Simulation summary

DFT (r2SCAN) gives the Cs-K-In compound Cs₃KIn₆ (No. 119) (remark: doubtful: it includes the strain energy of another functional's geometry) a ΔE_mix vs. I4/mmm Cs₂In₃ and I4/mmm K₂In₃ of 4.331 meV per atom.